an adlayer of atomic B on Co(0001) (0.85 nm² cell) was studied in RPBE//rev-vdW-DF2 (remark: not checked against measurements), where its mean formation energy per adsorbate (1.2 per nm², against BH3(g) and H2(g)) equals -0.04 eV.